Calculated properties

An interstitial iridium atom (Ir<sub>i</sub>) in β-Si<sub>3</sub>N<sub>4</sub> in #176 (spin state with total moment 0 μB for defect charge +3 and 1 μB for defect charge +2) was studied in DD-r2SCAN, where its mass-weighted atomic displacement between the relaxed +3 and +2 charge states equals 1.84 amu^½ Å and its maximum ionic displacement between the +3 and +2 charge states equals 0.28 Å.
Interstitial Mo in 4H-SiC in P63mc (net spin 3 μB at charge +3 and 2 μB at charge +2) was studied in DD-r2SCAN (remark: the spin is unsure), where its mass-weighted atomic displacement between the relaxed +3 and +2 charge states equals 0.95 amu^½ Å and its maximum ionic displacement between the +3 and +2 charge states equals 0.07 Å.
Within r2SCAN meta-GGA, Cr on In's site in bixbyite In2O3 in Ia-3 (on the In site with 6 O neighbours at a mean 2.19 Å, net spin 1 μB at charge +2 and 2 μB at charge +1) is found to have a mass-weighted atomic displacement between the relaxed +2 and +1 charge states of 2.30 amu^½ Å and a maximum ionic displacement between the +2 and +1 charge states of 0.21 Å.
Within HSE06 hybrid DFT, an interstitial tungsten atom (W<sub>i</sub>) in α-GaN (total spin moment of 1 μB in the +3 charge state and 2 μB in the +2 charge state, with a metastable structure in the +3 charge state) is found to have a mass-weighted atomic displacement between the relaxed +3 and +2 charge states of 2.05 amu^½ Å and a maximum ionic displacement between the +3 and +2 charge states of 0.12 Å.
Within DD-r2SCAN, a selenium atom occupying an oxygen lattice site (Se<sub>O</sub>) in monoclinic HfO<sub>2</sub> (3-fold Hf-coordinated O site, mean distance 2.08 Å, total magnetic moment 0 μB for q = +4 and 1 μB for q = +3, metastable configuration for q = +4) (remark: it has rearranged away from the named sites; one charge is never the lowest (negative U)) is found to have a mass-weighted atomic displacement between the relaxed +4 and +3 charge states of 4.96 amu^½ Å and a maximum ionic displacement between the +4 and +3 charge states of 0.50 Å.
S on Si's site next to interstitial Ni in diamond cubic Si in Fd-3m (net spin 0 μB at charge 0 and 1 μB at charge -1, in a metastable form at charge 0) was studied in HISS (remark: it has rearranged away from the named sites), where its mass-weighted atomic displacement between the relaxed 0 and -1 charge states equals 1.50 amu^½ Å and its maximum ionic displacement between the 0 and -1 charge states equals 0.11 Å.
Within HSE06 hybrid DFT, V_N near the Si<sub>3</sub>N<sub>4</sub>/Si(111) interface (3-coordinated site (all Si) in amorphous Si<sub>3</sub>N<sub>4</sub>, 2.2 Å away from interface 2) (remark: one site in one model; this method missed its lab check; includes rebonding) is found to have a ΔQ between the relaxed geometries of charge states +1 and -1 of 12.3 amu^½ Å.
An yttrium atom occupying an aluminum lattice site (Y<sub>Al</sub>) in alpha-Al<sub>2</sub>O<sub>3</sub> in #167 (spin state with total moment 1 μB for defect charge +1 and 0 μB for defect charge 0) was studied in DD-r2SCAN, where its mass-weighted atomic displacement between the relaxed +1 and 0 charge states equals 2.20 amu^½ Å and its maximum ionic displacement between the +1 and 0 charge states equals 0.22 Å.
An interstitial hydrogen atom (H<sub>i</sub>) in zinc-blende Si<sub>0.5</sub>Ge<sub>0.5</sub> (alloy with ordered site occupancy, spin-only moment 0 μ_B at charge state +1, 1 μ_B at charge state 0, higher-energy metastable configuration at charge state 0) was studied in HISS (remark: one charge is never the lowest (negative U)), where its mass-weighted atomic displacement between the relaxed +1 and 0 charge states equals 1.44 amu^½ Å and its maximum ionic displacement between the +1 and 0 charge states equals 0.14 Å.
Within DD-r2SCAN, the hafnium–vacancy complex (Hf<sub>In</sub>–V<sub>O</sub>) in InGaZnO<sub>4</sub> in #10 (ordered-cation model, In site coordinated by 6 O at 2.19 Å on average and O site by 3 In and 1 Zn at 2.12 Å on average, total magnetization 1 μB (q = +2) and 0 μB (q = +1), q = +2 in a metastable geometry) (remark: one charge is never the lowest (negative U); the pair isn't bound at some charges) is found to have a mass-weighted atomic displacement between the relaxed +2 and +1 charge states of 6.02 amu^½ Å and a maximum ionic displacement between the +2 and +1 charge states of 0.62 Å.
A cadmium atom occupying an aluminum lattice site (Cd<sub>Al</sub>) in 2H-AlN (spin state with total moment 1 μB for defect charge 0 and 0 μB for defect charge -1) was studied in HISS, where its mass-weighted atomic displacement between the relaxed 0 and -1 charge states equals 1.64 amu^½ Å and its maximum ionic displacement between the 0 and -1 charge states equals 0.13 Å.
C on O's site in beta-Ga2O3 in C2/m (on the O site with 4 Ga neighbours at a mean 2.01 Å, net spin 1 μB at charge -1 and 0 μB at charge -2, in a metastable form at charge -1) was studied in DD-r2SCAN, where its mass-weighted atomic displacement between the relaxed -1 and -2 charge states equals 2.26 amu^½ Å and its maximum ionic displacement between the -1 and -2 charge states equals 0.13 Å.